Within PET-OMAD-S (machine-learned potential), tetragonal Zr₄PdAu (I422) is found to have an elastic stiffness coefficient c11 of 142.3 GPa, an elastic stiffness coefficient c12 of 122.1 GPa, an elastic stiffness coefficient c13 of 90.16 GPa, an elastic stiffness coefficient c33 of 187.2 GPa and an elastic stiffness coefficient c44 of 31.38 GPa.

Within MACE-MPA-0 (machine-learned potential), NaVI3 (P63/mmc) (remark: not the ground state) is found to have an elastic stiffness coefficient c11 of 25.96 GPa, an elastic stiffness coefficient c12 of 16.26 GPa, an elastic stiffness coefficient c13 of 7.90 GPa, an elastic stiffness coefficient c33 of 22.77 GPa and an elastic stiffness coefficient c44 of -8.88 GPa.